r²SCAN+rVV10 predicts that IrScBiO$_{6}$ (P2$_{1}$2$_{1}$2$_{1}$) has a crystal density of 8.15 g/cm³, a formation energy with respect to competing phases of 63 meV/atom, a cohesive energy of the solid of 5.26 eV atom⁻¹ and a density of states at the Fermi level of 0.07 per eV per atom.
r²SCAN+U+rVV10 gives VCrF$_{8}$ (P$\bar{1}$) a crystal density of 3.22 g/cm³ and a formation energy with respect to competing phases of 8 meV/atom.